First-principles data

rSCAN predicts that MgSnS₂ [P4mm, #99] (remark: doubtful) has an orientationally averaged effective hole mass (harmonic average) of 0.733 m_0.
GGA-PBE gives Ge5Si9 [C2] (+0.8% biaxial strain in the (001) plane) an orientationally averaged effective hole mass (harmonic average) of 0.174 m_0, a total energy per atom referenced to zero strain of 1.405 meV atom⁻¹ and a mean biaxial stress (tension positive) of 1.314 GPa.
GFN1-xTB (tight binding) predicts that GeTi3O8 [Pmmm] (remark: doubtful) has an orientationally averaged effective hole mass (harmonic average) of 0.958 m_0.
GGA-PBEsol gives Sr2ScNbO6 [P4/mmm] (remark: doubtful) an orientationally averaged effective hole mass (harmonic average) of 1.520 m_0.